Calculated properties

Q: What does HSE06 on r²SCAN+rVV10 geometries give for perovskite SrTiO3 with 3 Ba for Sr in 4 formula units (lowest arrangement found, (001) film at 0% biaxial strain, space group Pm) (remark: not checked against measurements; for one orientation of the dopants)?
A: The calculated band gap is 3.74 eV.

Q: What does r²SCAN+rVV10 give for vacancy-compensated Mg-doped ZrO₂ in the antipolar Pbca structure, 3.12% Mg on cation sites, 1.56% V_O on O sites (coherent with the (001) plane of the polar phase at +1% biaxial strain, in its own most stable orientation, one SQS supercell (Zr₃₁MgO₆₃)) (remark: not checked against measurements)?
A: The calculated band gap (counting any defect levels) is 4.10 eV.

Task: estimate the HSE06 on r²SCAN+rVV10 geometries result for polar orthorhombic (Pca21) Hf0.5Zr0.5O2 with La on 6.25% of the cation sites and compensating vacancies on 1.56% of the O sites (clamped to the polar phase's (111) plane at -1% biaxial strain, in its own lowest orientation, one quasi-random Hf15Zr15La2O63 cell) (remark: not checked against measurements).
Answer: calculated band gap (counting any defect levels) 5.02 eV

Task: estimate the DFT-r2SCAN result for polar orthorhombic (Pca21) ZrO2 with Ga on 6.25% of the cation sites and Ta on 6.25% of the cation sites (stress-free, one quasi-random Zr28Ga2Ta2O64 cell) (remark: not checked against measurements).
Answer: calculated band gap (counting any defect levels) 4.22 eV

Task: estimate the DFT (LDA) result for (Mg, Si)-codoped w-GaN with Mg on 25% and Si on 25% of cation sites (relaxed lattice parameters and positions (zero stress), one Ga₂₄Mg₁₂Si₁₂N₄₈ SQS, no configurational averaging) (remark: the same calculation in HSE06 missed its lab check).
Answer: calculated band gap (counting any defect levels) 2.04 eV

Q: What does HSE06 on r²SCAN+rVV10 geometries give for 2L BN (parallel, Ab/Bc) (-4% equibiaxial strain, bottom-up stacking notation, uppercase anions) (remark: not checked against measurements; the conduction edge is a shallow state that may depend on the vacuum's width)?
A: The calculated band gap is 5.61 eV.

Q: What does r²SCAN+rVV10 give for magnesium-doped wurtzite ZnO (33.3% of cation sites) ((0001) film, -1% biaxial strain, one Zn₃₂Mg₁₆O₄₈ SQS) (remark: the same calculation in HSE06 missed its lab check)?
A: The calculated band gap (counting any defect levels) is 2.02 eV.

Q: What does DFT (LDA) give for wurtzite AlN with Ca on 8.33% of the cation sites and Si on 8.33% of the cation sites ((0001) film at 0% biaxial strain, one quasi-random Al40Ca4Si4N48 cell) (remark: the same calculation in HSE06 missed its lab check)?
A: The calculated band gap (counting any defect levels) is 3.19 eV.

Q: What does HSE06 on r²SCAN+rVV10 geometries give for zinc and hafnium co-doped GaN, rocksalt phase, at 12.5% and 12.5% of the cation sites, respectively (relaxed lattice parameters and positions (zero stress), one Ga₃₆Zn₆Hf₆N₄₈ SQS, no configurational averaging) (remark: this method missed its lab check)?
A: The calculated band gap (counting any defect levels) is 2.28 eV.

Q: What does HSE06 on r²SCAN+rVV10 geometries give for the 180° domain wall on (010) in polar orthorhombic (Pca21) ZrO2 (with the tetragonal pattern reversed and the polar layers in register, which is locally Pbca) (remark: not checked against measurements)?
A: The calculated band gap (of a single domain, on the supercell's k-mesh) is 5.53 eV, the calculated band gap (with the walls, on the supercell's k-mesh) is 5.48 eV, the valence band edge relative to the single-domain value is -0.01 eV and the ΔEc relative to a single domain is -0.06 eV.

Task: estimate the HSE06 on r²SCAN+rVV10 geometries result for wurtzite Al0.67Sc0.33N with Y on 16.7% of the cation sites ((0001) film at -1% biaxial strain, one quasi-random Al24Sc16Y8N48 cell) (remark: this method missed its lab check).
Answer: calculated band gap (counting any defect levels) 4.04 eV

Q: What does HSE06 on r²SCAN+rVV10 geometries give for Zn+Hf co-substituted AlN in the zinc blende structure (cation site fractions: Zn 25%, Hf 25%) (relaxed lattice parameters and positions (zero stress), one Al₂₄Zn₁₂Hf₁₂N₄₈ SQS, no configurational averaging) (remark: this method missed its lab check)?
A: The calculated band gap (counting any defect levels) is 2.37 eV.

Task: estimate the HSE06 on r²SCAN+rVV10 geometries result for monoclinic (P21/c) ZrO2 with Sr on 3.12% of the cation sites and compensating vacancies on 1.56% of the O sites (clamped to the polar phase's (001) plane at +2% biaxial strain, in its own lowest orientation, one quasi-random Zr31SrO63 cell) (remark: not checked against measurements).
Answer: calculated band gap (counting any defect levels) 5.21 eV

Task: estimate the r²SCAN+rVV10 result for the 180° domain wall on (100) in polar orthorhombic (Pca21) HfO2 (with the tetragonal pattern kept and the polar layers shifted by half a cell, at -1% biaxial strain across the polar axis) (remark: not checked against measurements).
Answer: calculated band gap (of a single domain, on the supercell's k-mesh) 4.99 eV, calculated band gap (with the walls, on the supercell's k-mesh) 4.90 eV, valence band edge relative to the single-domain value 0.05 eV and ΔEc relative to a single domain -0.04 eV

Q: What does HSE06 on r²SCAN+rVV10 geometries give for polar orthorhombic (Pca21) HfO2 with La on 6.25% of the cation sites and Ta on 6.25% of the cation sites (stress-free, one quasi-random Hf28La2Ta2O64 cell, uniform polarization reversal with oxygen crossing the cation planes, through Pbcm)?
A: The calculated band gap (at the transition state) is 5.18 eV.

Q: What does HSE06 on r²SCAN+rVV10 geometries give for wurtzite ZnO with Mg on 16.7% of the cation sites ((0001) film at +2% biaxial strain, one quasi-random Zn40Mg8O48 cell) (remark: this method missed its lab check)?
A: The calculated band gap (counting any defect levels) is 2.96 eV.